formula & case & functional & remark & result \\
\hline
BeO (wurtzite, P6_3mc) & stress-free, lowest unconstrained path found for polarization reversal in 48 formula units & r²SCAN+rVV10 & not checked against measurements & polarisation switching barrier 62.3 meV per formula unit \\
vacancy-compensated Ho-doped Pca2₁ ZrO2, Ho on 6.25% of cation sites and vacancies on 1.56% of O sites & zero external stress, single Zr30Ho2O63 SQS cell, concerted ferroelectric switching by O migration across the cation layers via Pbcm & LDA & not checked against measurements & polarisation switching barrier 133.7 meV per formula unit; energy of the switched state relative to the initial state, with the dopant sites unchanged 2.1 meV per formula unit; half the switched polarization along c 66.7 μC/cm² \\
polar orthorhombic ZrO2 (space group 29) with a cation-site Sn fraction of 6.25% & (111) layer under equibiaxial strain of 0%, one Zr30Sn2O64 special quasi-random cell, domain-wall-free polarization reversal through the tetragonal phase & r²SCAN+rVV10 & not checked against measurements & polarisation switching barrier 39.4 meV per formula unit; energy of the switched state relative to the initial state, with the dopant sites unchanged 1.0 meV per formula unit; half the switched polarization along c 51.7 μC/cm²; out-of-plane Ps 30.2 μC/cm² \\
wurtzite AlN with Si on 6.25% of the cation sites and compensating vacancies on 2.08% of the cation sites & (0001) film at 0% biaxial strain, one quasi-random Al44Si3N48 cell, uniform polarization reversal through the layered hexagonal structure & PBEsol & not checked against measurements & polarisation switching barrier 370.3 meV per formula unit; energy of the switched state relative to the initial state, with the dopant sites unchanged -0.2 meV per formula unit; half the switched polarization along c 135.5 μC/cm² \\
polar orthorhombic (Pca21) HfO2 with N on 3.12% of the anion sites and F on 3.12% of the anion sites & zero stress, Hf32O60N2F2 supercell, homogeneous polarization switching via the tetragonal phase & PBEsol & not checked against measurements; the tetragonal structure is distorted & polarisation switching barrier 81.5 meV per formula unit; energy of the switched state relative to the initial state, with the dopant sites unchanged -0.1 meV per formula unit; half the switched polarization along c 51.5 μC/cm² \\
polar orthorhombic HfO2 (space group 29) with a cation-site Ti fraction of 12.5% & film orientation (001), 0% biaxial strain, single quasi-random Hf28Ti4O64 supercell, lowest unconstrained path located for switching 32 formula units & r2SCAN & not checked against measurements; the path passes a structure below both polar states & polarisation switching barrier 35.1 meV per formula unit \\
polar orthorhombic (Pca21) HfO2 with Sc on 6.25% of the cation sites and compensating vacancies on 1.56% of the O sites & (001) film at 0% biaxial strain, one quasi-random Hf30Sc2O63 cell, lowest unconstrained path found for polarization reversal in 32 formula units & LDA & not checked against measurements; the path passes a structure below both polar states & polarisation switching barrier 32.7 meV per formula unit \\
wurtzite AlN with Zn on 8.33% of the cation sites and Hf on 8.33% of the cation sites & (0001) film at 0% biaxial strain, one quasi-random Al40Zn4Hf4N48 cell, uniform polarization reversal through the layered hexagonal structure & r2SCAN & not checked against measurements & polarisation switching barrier 363.1 meV per formula unit; energy of the switched state relative to the initial state, with the dopant sites unchanged 2.3 meV per formula unit; half the switched polarization along c 125.5 μC/cm² \\
vacancy-compensated Gd-doped Pca2₁ Hf0.5Zr0.5O2, Gd on 6.25% of cation sites and vacancies on 1.56% of O sites & (001) film, +2% biaxial strain, Hf15Zr15Gd2O63 SQS cell, homogeneous polarization switching via Pbcm with O crossing the cation planes & r²SCAN+rVV10 & not checked against measurements & polarisation switching barrier 149.4 meV per formula unit; energy of the switched state relative to the initial state, with the dopant sites unchanged 5.2 meV per formula unit; half the switched polarization along c 68.8 μC/cm² \\
Zn/Zr co-substituted wurtzite AlN with cation-site fractions of 16.7% Zn and 16.7% Zr & Al32Zn8Zr8N48 SQS (one configuration), (0001) film strained biaxially by 0%, homogeneous +P to -P or reverse switching through the layered hexagonal structure & r2SCAN & not checked against measurements & polarisation switching barrier 317.7 meV per formula unit; energy of the switched state relative to the initial state, with the dopant sites unchanged -7.8 meV per formula unit; half the switched polarization along c 119.0 μC/cm² \\
vacancy-compensated Ga-doped Pca2₁ ZrO2, Ga on 6.25% of cation sites and vacancies on 1.56% of O sites & (111) film, 0% biaxial strain, Zr30Ga2O63 SQS cell, homogeneous polarization switching via Pbcm with O crossing the cation planes & r²SCAN+rVV10 & not checked against measurements & polarisation switching barrier 127.6 meV per formula unit; energy of the switched state relative to the initial state, with the dopant sites unchanged 9.9 meV per formula unit; half the switched polarization along c 71.7 μC/cm²; out-of-plane Ps 41.8 μC/cm² \\
polar orthorhombic ZrO2 (Pca2₁) with N on 3.12% of anion sites, charge-compensated by vacancies on 1.56% of O sites & (001) orientation, +2% equibiaxial strain, Zr32O61N2 simulation cell, homogeneous P reversal via Pbcm, O traversing the metal-ion planes & r2SCAN & not checked against measurements & polarisation switching barrier 169.9 meV per formula unit; energy of the switched state relative to the initial state, with the dopant sites unchanged 16.6 meV per formula unit; half the switched polarization along c 71.2 μC/cm² \\
vacancy-compensated Mg-doped Pca2₁ Hf0.25Zr0.75O2, Mg on 6.25% of cation sites and vacancies on 3.12% of O sites & fully relaxed, one Zr23Hf7Mg2O62 SQS, uniform switching through the tetragonal P4_2/nmc structure & r²SCAN+rVV10 & not checked against measurements & polarisation switching barrier 23.5 meV per formula unit; energy of the switched state relative to the initial state, with the dopant sites unchanged 5.9 meV per formula unit; half the switched polarization along c 45.1 μC/cm² \\
Li/Hf co-substituted wurtzite GaN with cation-site fractions of 8.33% Li and 16.7% Hf & zero pressure, single Ga36Hf8Li4N48 SQS realization, lowest switching path found with all atoms free to move independently, 48 f.u. & r²SCAN+rVV10 & not checked against measurements & polarisation switching barrier 81.6 meV per formula unit \\
wurtzite Al0.75Sc0.25N with As on 4.17% of the anion sites & stress-free, one quasi-random Al36Sc12N46As2 cell, lowest unconstrained path found for polarization reversal in 48 formula units & r2SCAN & not checked against measurements & polarisation switching barrier 76.1 meV per formula unit \\
wurtzite Al0.75Sc0.25N with Mg on 2.08% of the cation sites and Hf on 2.08% of the cation sites & stress-free, one quasi-random Al34Sc12HfMgN48 cell, lowest unconstrained path found for polarization reversal in 48 formula units & r2SCAN & not checked against measurements & polarisation switching barrier 67.9 meV per formula unit \\
Ca/Hf co-substituted wurtzite GaN with cation-site fractions of 16.7% Ca and 16.7% Hf & Ga32Ca8Hf8N48 SQS (one configuration), (0001) film strained biaxially by 0%, homogeneous +P to -P or reverse switching through the layered hexagonal structure & r²SCAN+rVV10 & not checked against measurements & polarisation switching barrier 338.3 meV per formula unit; energy of the switched state relative to the initial state, with the dopant sites unchanged -2.9 meV per formula unit; half the switched polarization along c 114.3 μC/cm² \\
Zn/Ti co-substituted wurtzite GaN with cation-site fractions of 16.7% Zn and 16.7% Ti & Ga32Zn8Ti8N48 SQS (one configuration), (0001) film strained biaxially by -2%, homogeneous +P to -P or reverse switching through the layered hexagonal structure & HSE06 on r²SCAN+rVV10 geometries & not checked against measurements & polarisation switching barrier 519.4 meV per formula unit \\
polar o-HfO2 co-doped on the cation sublattice with Al (12.5%) and W (6.25%) & fully relaxed, one Hf26Al4W2O64 SQS, uniform switching through the tetragonal P4_2/nmc structure & PBEsol & not checked against measurements; probably an upper bound; the tetragonal structure is distorted & polarisation switching barrier 16.1 meV per formula unit \\
Zn/Ti co-substituted wurtzite Al0.67Sc0.33N with cation-site fractions of 2.08% Zn and 2.08% Ti & zero pressure, single Al30Sc16TiZnN48 SQS realization, lowest switching path found with all atoms free to move independently, 48 f.u. & HSE06 on r²SCAN+rVV10 geometries & not checked against measurements & polarisation switching barrier 62.2 meV per formula unit \\
vacancy-compensated Y-doped Pca2₁ HfO2, Y on 6.25% of cation sites and vacancies on 1.56% of O sites & -2% biaxially strained (001) film, disorder represented by a single Hf30Y2O63 SQS, concerted polarization flip, polar and spacer layers exchanging roles & r2SCAN & not checked against measurements & polarisation switching barrier 70.5 meV per formula unit; energy of the switched state relative to the initial state, with the dopant sites unchanged 22.6 meV per formula unit; half the switched polarization along c 53.5 μC/cm² \\
polar o-ZrO2 co-doped on the cation sublattice with La (6.25%) and Mo (3.12%) & zero external stress, single Zr29La2MoO64 SQS cell, concerted ferroelectric switching by O migration across the cation layers via Pbcm & HSE06 on r²SCAN+rVV10 geometries & not checked against measurements & polarisation switching barrier 152.9 meV per formula unit \\
wurtzite GaN with Cr on 4.17% of the cation sites & stress-free, one quasi-random Ga46Cr2N48 cell, uniform polarization reversal through the layered hexagonal structure & r²SCAN+rVV10 & not checked against measurements & polarisation switching barrier 446.2 meV per formula unit; energy of the switched state relative to the initial state, with the dopant sites unchanged 0.0 meV per formula unit \\
Se-substituted polar orthorhombic Hf0.5Zr0.5O2 (Pca2_1) with Se on 1.56% of the anion sites & mechanically free, single SQS configuration Hf16Zr16O63Se, uniform polarization flip, spacer layers turn polar and polar layers turn into spacers & r²SCAN+rVV10 & not checked against measurements; another path to the same state is lower & polarisation switching barrier 83.4 meV per formula unit \\
polar o-HfO2 co-doped on the cation sublattice with Sr (6.25%) and Nb (12.5%) & fully relaxed, one Hf26Nb4Sr2O64 SQS, uniform switching through the tetragonal P4_2/nmc structure & r2SCAN & not checked against measurements; the tetragonal structure is distorted & polarisation switching barrier 45.4 meV per formula unit; energy of the switched state relative to the initial state, with the dopant sites unchanged -19.4 meV per formula unit; half the switched polarization along c 48.4 μC/cm² \\
HfO2 in the polar orthorhombic Pca2_1 structure with Sr replacing 3.12% of the cations and O vacancies on 1.56% (compensating) and 1.56% (uncompensated) of the O sites & fully relaxed, one Hf31SrO62 SQS, uniform switching through the tetragonal P4_2/nmc structure & HSE06 on r²SCAN+rVV10 geometries & not checked against measurements; the tetragonal structure is distorted & polarisation switching barrier 65.0 meV per formula unit \\
wz-ZnO with a cation-site Be concentration of 8.33% & Zn44Be4O48 SQS (one configuration), (0001) film strained biaxially by 0%, homogeneous +P to -P or reverse switching through the layered hexagonal structure & PBEsol & not checked against measurements & polarisation switching barrier 240.3 meV per formula unit; energy of the switched state relative to the initial state, with the dopant sites unchanged 0.0 meV per formula unit; half the switched polarization along c 88.1 μC/cm² \\
wurtzite GaN with Lu on 33.3% of the cation sites & (0001) film at -2% biaxial strain, one quasi-random Ga32Lu16N48 cell, lowest unconstrained path found for polarization reversal in 48 formula units & HSE06 on r²SCAN+rVV10 geometries & not checked against measurements & polarisation switching barrier 63.0 meV per formula unit \\
polar orthorhombic (Pca21) ZrO2 with V on 6.25% of the cation sites and N on 3.12% of the anion sites & stress-free, one quasi-random Zr30V2O62N2 cell, lowest unconstrained path found for polarization reversal in 32 formula units & r²SCAN+rVV10 & not checked against measurements & polarisation switching barrier 19.7 meV per formula unit \\
wurtzite-type ZnO substituted with sodium on 8.33% of the cation sites and compensating oxygen vacancies on 4.17% of the oxygen sites & zero stress, single Zn44Na4O46 SQS, homogeneous polarization switching via the nonpolar h-BN-like phase & PBEsol & not checked against measurements & polarisation switching barrier 95.0 meV per formula unit; energy of the switched state relative to the initial state, with the dopant sites unchanged -4.1 meV per formula unit; half the switched polarization along c 79.2 μC/cm² \\
vacancy-compensated Nd-doped Pca2₁ HfO2, Nd on 6.25% of cation sites and vacancies on 1.56% of O sites & (111) film, +2% biaxial strain, Hf30Nd2O63 SQS cell, homogeneous polarization switching via Pbcm with O crossing the cation planes & r2SCAN & not checked against measurements & polarisation switching barrier 175.8 meV per formula unit; energy of the switched state relative to the initial state, with the dopant sites unchanged 0.0 meV per formula unit; half the switched polarization along c 72.0 μC/cm² \\
polar orthorhombic (Pca21) Hf0.5Zr0.5O2 with Se on 3.12% of the anion sites & stress-free, one quasi-random Hf16Zr16O62Se2 cell, lowest unconstrained path found for polarization reversal in 32 formula units & PBEsol & not checked against measurements; the path passes a structure below both polar states & polarisation switching barrier 22.4 meV per formula unit \\